DFT results

Mo(110)-(2×1) with 0.5 ML of O in threefold hollow sites, C atom (bonded to 3 H and C) of intact adsorbed EtCOOH, coverage 0.89 per nm² / r2SCAN on r2SCAN+rVV10 geometries / ground-state QTAIM charge of C: 0.01 e / final-state Bader charge of C, including the core-hole charge: -1.08 e / adsorbate Bader electron gain in the core-hole state (overstates charge transfer): 0.43
Ir(111), with a quarter layer of O in fcc hollows (2×2), C atom (in C4F5; bonded to 2 F and C, and to Ir of the surface) of reacted hexafluorobutadiene (split into F (on Ir) and C4F5 (on Ir and O)), coverage 0.98 per nm² / r2SCAN on r2SCAN+rVV10 geometries (remark: other products may be lower) / ground-state QTAIM charge of C: 1.04 e / final-state Bader charge of C, including the core-hole charge: 0.23 e / adsorbate Bader electron gain in the core-hole state (overstates charge transfer): 0.91
OH-terminated amorphous SiO$_{2}$ (4.1 OH nm⁻²), C atom (in C3H7ClSi; bonded to 3 H and C) of the adsorbed product of the step O-H* + O-Si(nPr)Cl2* → (O)2Si(nPr)Cl* + HCl (earlier: Si(nPr)Cl3 binds at O-H and loses Cl as HCl), coverage 0.69 per nm² / r2SCAN on r2SCAN+rVV10 geometries (remark: one small patch, and a learned potential made the glass; the surface is metastable, as it has a lower form; the product may have lower forms) / ground-state QTAIM charge of C: 0.03 e / final-state Bader charge of C, including the core-hole charge: -1.10 e / adsorbate Bader electron gain in the core-hole state (overstates charge transfer): 0.06
bare Ru(0001) surface, C atom (in C12H13Ru; bonded to 2 C and Ru, and to Ru of the surface) of reacted (benzene)(1,3-cyclohexadiene)ruthenium (split into C12H13Ru (on Ru) and H (on Ru)), coverage 0.99 per nm² / r2SCAN on r2SCAN+rVV10 geometries (remark: other products may be lower) / ground-state QTAIM charge of C: -0.21 e / final-state Bader charge of C, including the core-hole charge: -1.13 e / adsorbate Bader electron gain in the core-hole state (overstates charge transfer): 0.90